| compound | space group | functional | magnetic moment per atom [μ_B/atom] |
|---|---|---|---|
| BaZnSiS4 | Ama2 | r²SCAN+rVV10 | 0.00 |